First-principles data

Task: estimate the DFT-PBEsol result for Lu6InPbC2 [P4/mmm] (2 + 2 superlattice).
Answer: ΔEf -0.6 eV per atom

Q: What does DFT (LDA) give for In2AlGaSe6 [R3m] (2 + 2 superlattice) (remark: doubtful: it includes the strain energy of another functional's geometry)?
A: The ΔEf is -0.6 eV per atom.

Task: estimate the DFT-r2SCAN result for Y5B [R-3m].
Answer: ΔEf 0.0 eV per atom

Q: What does r2SCAN+D3(BJ)-ATM give for RbHTe [P21/m]?
A: The ΔEf is -0.7 eV per atom.

Task: estimate the DFT-r2SCAN result for Hf2NiCu3Ga2 [P3m1].
Answer: ΔEf -0.4 eV per atom

Task: estimate the r2SCAN+rVV10 result for beta-MoB2 [R-3m] (remark: doubtful: it includes the strain energy of another functional's geometry).
Answer: ΔEf -0.5 eV per atom
In the lab, MoB2 (phase not stated) shows a formation enthalpy of -23 kcal/mol (298 K).

Q: What does DFT-PBEsol give for PrFeSi2 [Cmcm]?
A: The ΔEf is -0.7 eV per atom.

Task: estimate the DFT-r2SCAN result for Nb4Mn3Fe [Pmmm] (remark: doubtful: it includes the strain energy of another functional's geometry).
Answer: ΔEf 0.0 eV per atom

Task: estimate the PET-MAD-S 1.6 (machine-learned potential) result for LaYOs4 [Pmma] (2 + 2 superlattice).
Answer: ΔEf -0.2 eV per atom

Task: estimate the rMS-RPBEl result for Ti6SnPb [F4132] (2 + 2 superlattice) (remark: doubtful: it includes the strain energy of another functional's geometry).
Answer: ΔEf -0.2 eV per atom

Task: estimate the PET-OMat-S (machine-learned potential) result for Ag3In [I4/mmm].
Answer: ΔEf -0.1 eV per atom

Task: estimate the DFT-r2SCAN result for KScO2 [P63/mmc].
Answer: ΔEf -3.1 eV per atom

Task: estimate the r2SCAN+rVV10 result for a nanosheet of FeCl2.
Answer: ΔEf -1.1 eV per atom

Q: What does rVV10 give for SiGeSe2S2 [P1] (1 + 1 superlattice)?
A: The ΔEf is -0.4 eV per atom.

Q: What does DFT-PBEsol give for Rh8CuNi [P4/mmm] (1 + 1 superlattice)?
A: The ΔEf is 0.0 eV per atom.

Q: What does RPA@r2SCAN give for CoPd2InSb [P-6m2] (remark: doubtful: it includes the strain energy of another functional's geometry)?
A: The ΔEf is -0.3 eV per atom.

Task: estimate the DFT-r2SCAN result for φ-AgIn2 [I4/mcm].
Answer: ΔEf 0.0 eV per atom

Task: estimate the DFT-r2SCAN result for CsKNbVN4 [Pmm2] (2 + 2 superlattice).
Answer: ΔEf -1.0 eV per atom

Q: What does rSCAN give for Tl2K2SeS [P21/c] (2 + 2 superlattice) (remark: doubtful: it includes the strain energy of another functional's geometry)?
A: The ΔEf is -0.9 eV per atom.

Q: What does MACE-MPA-0 (machine-learned potential) give for AuCu2 [Cmcm]?
A: The ΔEf is 0.0 eV per atom.

Task: estimate the AM05 result for CsKCAs2 [C2/m] (2 + 2 superlattice) (remark: doubtful: it includes the strain energy of another functional's geometry).
Answer: ΔEf 0.1 eV per atom

Task: estimate the DFT-PBEsol result for V2InC [P63/mmc].
Answer: ΔEf -0.4 eV per atom

Task: estimate the PET-OMat-S (machine-learned potential) result for Li3AgH4Se2S2 [P2] (2 + 2 superlattice).
Answer: ΔEf -0.6 eV per atom

Task: estimate the BEEF-vdW result for Hf2Sc4CuAu [Pmmm] (2 + 2 superlattice).
Answer: ΔEf -0.2 eV per atom